## an isolated pair of neutral Fe and Ni atoms, lowest electronic state found, classical scattering by the repulsive part of the potential, Ni striking Fe at rest, by laboratory energy
scalar-relativistic r2SCAN results
remark: not checked against measurements
nuclear stopping cross section (at 205 eV): 316 eV Å²
nuclear stopping cross section (at 615 eV): 592 eV Å²
nuclear stopping cross section (at 2051 eV): 1070 eV Å²
nuclear stopping cross section (at 6153 eV): 1720 eV Å²

## an isolated pair of neutral Be and Mo atoms, lowest electronic state found, classical scattering by the repulsive part of the potential, Be striking Mo at rest, by laboratory energy
scalar-relativistic r2SCAN results
remark: not checked against measurements
nuclear stopping cross section (at 109 eV): 37.9 eV Å²
nuclear stopping cross section (at 328 eV): 61.8 eV Å²
nuclear stopping cross section (at 1094 eV): 91.3 eV Å²
nuclear stopping cross section (at 3282 eV): 111 eV Å²

## an isolated pair of neutral Ne and Sb atoms, lowest electronic state found, classical scattering by the repulsive part of the potential, Sb striking Ne at rest, by laboratory energy
scalar-relativistic r2SCAN results
remark: not checked against measurements
nuclear stopping cross section (at 703 eV): 593 eV Å²
nuclear stopping cross section (at 2110 eV): 1080 eV Å²
nuclear stopping cross section (at 7034 eV): 1740 eV Å²
nuclear stopping cross section (at 21101 eV): 2460 eV Å²

## single gas-phase pair of neutral Fe and La atoms, lowest-energy state found, classical scattering from the repulsive branch, Fe incident on La at rest, as a function of laboratory energy
scalar-relativistic r2SCAN results
remark: not checked against measurements
nuclear stopping cross section (at 140 eV): 226 eV Å²
nuclear stopping cross section (at 421 eV): 453 eV Å²
nuclear stopping cross section (at 1402 eV): 865 eV Å²
nuclear stopping cross section (at 4206 eV): 1380 eV Å²

## single gas-phase pair of neutral Sc and Nb atoms, lowest-energy state found, classical scattering from the repulsive branch, Nb incident on Sc at rest, as a function of laboratory energy
scalar-relativistic r2SCAN results
remark: not checked against measurements
nuclear stopping cross section (at 307 eV): 525 eV Å²
nuclear stopping cross section (at 920 eV): 984 eV Å²
nuclear stopping cross section (at 3067 eV): 1760 eV Å²
nuclear stopping cross section (at 9200 eV): 2600 eV Å²

## single gas-phase pair of neutral Al and Ag atoms, lowest-energy state found, classical scattering from the repulsive branch, Al incident on Ag at rest, as a function of laboratory energy
scalar-relativistic r2SCAN results
remark: not checked against measurements
nuclear stopping cross section (at 125 eV): 146 eV Å²
nuclear stopping cross section (at 375 eV): 270 eV Å²
nuclear stopping cross section (at 1250 eV): 448 eV Å²
nuclear stopping cross section (at 3750 eV): 643 eV Å²

## single gas-phase pair of neutral H and K atoms, lowest-energy state found, classical scattering from the repulsive branch, K incident on H at rest, as a function of laboratory energy
scalar-relativistic r2SCAN results
remark: not checked against measurements
nuclear stopping cross section (at 3979 eV): 162 eV Å²
nuclear stopping cross section (at 11936 eV): 201 eV Å²
nuclear stopping cross section (at 39788 eV): 189 eV Å²
nuclear stopping cross section (at 119364 eV): 147 eV Å²

## single gas-phase pair of neutral Ne and Cd atoms, lowest-energy state found, classical scattering from the repulsive branch, Ne incident on Cd at rest, as a function of laboratory energy
scalar-relativistic r2SCAN results
remark: not checked against measurements
nuclear stopping cross section (at 118 eV): 105 eV Å²
nuclear stopping cross section (at 354 eV): 182 eV Å²
nuclear stopping cross section (at 1180 eV): 298 eV Å²
nuclear stopping cross section (at 3539 eV): 419 eV Å²

## an isolated pair of neutral Ga and Bi atoms, lowest electronic state found, classical scattering by the repulsive part of the potential, Bi striking Ga at rest, by laboratory energy
scalar-relativistic r2SCAN results
remark: not checked against measurements
nuclear stopping cross section (at 400 eV): 727 eV Å²
nuclear stopping cross section (at 1199 eV): 1430 eV Å²
nuclear stopping cross section (at 3997 eV): 2730 eV Å²
nuclear stopping cross section (at 11992 eV): 4510 eV Å²

## an isolated pair of neutral Ni and Tl atoms, lowest electronic state found, classical scattering by the repulsive part of the potential, Ni striking Tl at rest, by laboratory energy
scalar-relativistic r2SCAN results
remark: not checked against measurements
nuclear stopping cross section (at 129 eV): 208 eV Å²
nuclear stopping cross section (at 386 eV): 400 eV Å²
nuclear stopping cross section (at 1287 eV): 748 eV Å²
nuclear stopping cross section (at 3862 eV): 1250 eV Å²

## single gas-phase pair of neutral As and Mo atoms, lowest-energy state found, classical scattering from the repulsive branch, As incident on Mo at rest, as a function of laboratory energy
scalar-relativistic r2SCAN results
remark: not checked against measurements
nuclear stopping cross section (at 178 eV): 395 eV Å²
nuclear stopping cross section (at 534 eV): 736 eV Å²
nuclear stopping cross section (at 1781 eV): 1310 eV Å²
nuclear stopping cross section (at 5343 eV): 2110 eV Å²

## an isolated pair of neutral C and Mg atoms, lowest electronic state found, classical scattering by the repulsive part of the potential, C striking Mg at rest, by laboratory energy
scalar-relativistic r2SCAN results
remark: not checked against measurements
nuclear stopping cross section (at 149 eV): 112 eV Å²
nuclear stopping cross section (at 448 eV): 165 eV Å²
nuclear stopping cross section (at 1494 eV): 224 eV Å²
nuclear stopping cross section (at 4483 eV): 230 eV Å²